Calculated properties

| compound | system | functional | remark | result |
|---|---|---|---|---|
| Hf0.5Zr0.5O2 with the monoclinic P21/c structure and 6.25% cationic substitution by Si | polar-phase (001) in-plane lattice, ε_∥ = -3%, this phase in its lowest-energy epitaxial orientation, single quasirandom Hf15Zr15Si2O64 supercell | GGA-PBEsol | not checked against measurements; the monoclinic phase is strongly distorted | mean static dielectric constant at fixed strain 19.9; static relative permittivity perpendicular to the film plane, strain held fixed, long axis along the normal and twofold axis lying in the plane 18.1; mean optical dielectric constant 5.06; smallest principal static relative permittivity, strain-clamped 17.0; second-largest principal static permittivity at constant strain 18.7; largest principal static ε_r at constant strain 23.9 |
| bare a-InGaZnO4 surface | C atom (in a molecule with no bond to the surface; bonded to H and 3 F) of intact adsorbed CHF3, coverage = 0.86/nm2 | r2SCAN ΔSCF on r2SCAN+rVV10 geometries | not checked against measurements; one small patch, and a learned potential made the glass | initial-state part of the C 1s shift (relative to C bonded to H and 3 F in gaseous CHF3) 0.80 eV |
| the gas-phase ligand exchange HfCl4 + Zn(C2H5)2 → Hf(C2H5)Cl3 + Zn(C2H5)Cl | - | PW6B95-D3(BJ)//ωB97X-D3(BJ) | not checked against measurements; the saddle lies below the separated products; part of the path wasn't followed, so the barrier may be higher | relative enthalpy ΔH of the singlet TS at 298 K (separated reactants as zero) -31.8 kJ mol⁻¹ |
| fluorinated monoclinic HfO2(-111) surface with 18.3 F atoms per nm² | one impact of a neutral 15 eV Ar atom, incident along the normal, aimed at a point 0.1 Å from the highest Hf atom, on a line that passes 0.54 Å from F 1.8 Å above the top and 0.10 Å from Hf at the top, slab at 0 K, depths below the host's highest atom, negative above it | r2SCAN molecular dynamics | the total energy wasn't well conserved; one trajectory, not a mean | lattice kinetic energy of the slab at time 64.2 fs 6.39 eV; lattice kinetic energy of the slab at time 92.9 fs 5.80 eV; lattice kinetic energy of the slab at time 119.9 fs 5.14 eV; lattice kinetic energy of the slab at time 140.9 fs 4.26 eV; lattice kinetic energy of the slab at time 182.9 fs 4.71 eV; lattice kinetic energy of the slab at time 203.9 fs 5.17 eV |